We ran DFT-LDA on a bilayer of SnSSe (S-Sn-Se from the bottom) on GaSe in AbbA AbC stacking (sites lettered from the bottom, anions in capitals, strained to a common lattice) (remark: not checked against measurements) and found that its energy difference from the AbbA BcA-stacked bilayer is 75.28 meV per unit cell, its vertical distance between the nearest atomic planes of adjacent layers is 3.706 Å and its potential step (top vacuum minus bottom vacuum) is 238.7 mV. When a GaSe-supported HfSSe layer (Se-Hf-S bottom to top) in AbbA CaB registry (sites lettered from the bottom, anions in capitals, strained to a common lattice) is calculated with rev-vdW-DF2 (remark: not checked against measurements; sensitive to the choice of valence shells), the energy difference from the AbbA BcA-stacked bilayer is 11.95 meV per unit cell and the vertical distance between the nearest atomic planes of adjacent layers is 3.206 Å.